We ran DFT-r2SCAN on a (010)-oriented Ca2 Cd1 Sb2 surface [Cmc2₁] (film thickness 8.6 Å) and found that its electron affinity χ is 2.6 eV.
When Se substituting for Cd in chalcopyrite CdSnAs2 [I-42d] (1 in 8) is calculated with DFT-r2SCAN, the ⟨d⟩ from the doped site to its 4 NNs is 2.796 Å and the lattice volume change on a per-atom basis is 0.160 %.
When a (111)-oriented L12 YTl₃ surface (film thickness 5.4 Å) is calculated with DFT-PBEsol (remark: doubtful), the DOS near EF (about ±0.2 eV) is 0.718 states/eV per atom.
When As2 Ba1 Li4 [R3̄m] is calculated with DFT-r2SCAN, the cell volume per atom is 21 Å3/atom.
We ran HSE03 on Ba1 La1 O1 [P4/nmm] and found that its DOS near EF (about ±0.4 eV) is 0.980 states/eV per atom.
When Bi3 In3 Se1 Te5 [Cm] is calculated with MACE-MPA-0 (machine-learned potential), the bulk modulus K is 26 GPa.
When a neutral Al vacancy (site 4 of 4) in Sc2GaAl5N8 [Cm] (64-atom cell) is calculated with DFT-r2SCAN, the cell spin magnetic moment is 3 μ_B and the maximum atom-resolved spin moment is 0.625 μ_B.
We ran r2SCAN+D4 on a neutral interstitial helium atom in cubic BaF₂ [Fm3̄m] (supercell size: 24 atoms, chemical potential limit: Ba-rich) and found that its formation energy E_f is 0.1 eV.
When Mo1 Nb2 Si2 [P4/mbm] is calculated with LAK, the DOS near EF (about ±0.4 eV) is 0.548 states/eV per atom.
We ran r2SCAN+D3(BJ)-ATM on neutral titanium on the palladium site in In1 Pd2 Sb1 Ti2 [Fdd2] (supercell size: 24 atoms) (remark: doubtful: the moment doesn't fit the electron count, so bands are partly filled on this k-mesh) and found that its cell spin magnetic moment is 4.337 μ_B and its maximum atom-resolved spin moment is 1.300 μ_B.
When substitutional iridium on the rhodium site in Al6 Co2 Ni3 Rh1 [P4mm] (1 in every 4 substituted) is calculated with DFT (LDA) (remark: doubtful), the cell spin magnetic moment is 0.009 μ_B.
We ran DFT-r2SCAN on I6 K2 La1 Rb1 [R3] and found that its unit-cell edge length a is 8.792 Å and its cell length c is 23.11 Å.
We ran DD-r2SCANH on S substituting for I in MgH4O2I2 [C2/m] (1 in 6) and found that its theoretical energy gap between occupied and unoccupied states is 3.708 eV, its cell spin magnetic moment is 1 μ_B and its maximum atom-resolved spin moment is 0.539 μ_B.
When N1 Ti3 Zn1 [R3̄m] is calculated with r2SCAN+D3(BJ), the cell volume per atom is 13 Å3/atom.
When Ag2 Ge1 S4 Zn1 [Pmn2₁] is calculated with vdW-DF2 (remark: doubtful: it includes the strain energy of another functional's geometry), the enthalpy of formation is -0.4 eV per atom. When Ag2 Ge1 S4 Zn1 (phase not stated) is measured, the formation enthalpy is -449.2 kJ/mol (298.15 K, from equilibrium with GeS, GeS2 and ZnS, extrapolated from about 500 K, EMF of galvanic cells).
We ran HSE03 on the (010) surface of Sc3Mn2PdGe3 [Amm2] (5.6 Å film) (remark: not the ground state) and found that its net magnetic moment μ is 1.0 Bohr magnetons per atom.
When a (100)-oriented In1 Mg2 Na1 Se4 surface [I4̄2m] (film thickness 12.5 Å) is calculated with BEEF-vdW (remark: doubtful: it includes the strain energy of another functional's geometry), the specific surface energy is 0.6 J m-2.
We ran DFT-PBEsol on a neutral interstitial boron atom in Co1 Fe1 [P4mm] (supercell size: 32 atoms, chemical potential limit: Co-rich) and found that its formation energy E_f is 1.0 eV.
When neutral interstitial fluorine in F3 V1 [Pm3̄m] (supercell size: 32 atoms, chemical potential limit: F-rich) is calculated with DFT-r2SCAN (remark: doubtful), the formation energy E_f is -0.1 eV.
When a neutral arsenic vacancy defect in As2 Au1 Ge1 [I4̄2d] (supercell size: 32 atoms) is calculated with DFT-PBEsol, the DOS near EF (about ±0.4 eV) is 0.430 states/eV per atom.
We ran vdW-DF-C09 on neutral platinum on the arsenic site in As1 Pt5 Tl1 [P4/mmm] (supercell size: 28 atoms) and found that its DOS near EF (about ±0.4 eV) is 0.562 states/eV per atom.
We ran SevenNet-l3i5 (machine-learned potential) on Bi1 Ca1 O4 Sb1 [Cm] and found that its cell volume per atom is 17 Å3/atom.
When a (001) film of Ge1 Ti1 (t ≈ 9 Å, outermost Ti atoms replaced with Si) is calculated with DFT-r2SCAN, the work function Φ is 4.8 eV.
When substitutional vanadium on the indium site (6-fold site) in In3 S4 [I4₁/amd] (1 in every 12 substituted) is calculated with DFT-HSE06, the maximum atom-resolved spin moment is 2.415 μ_B.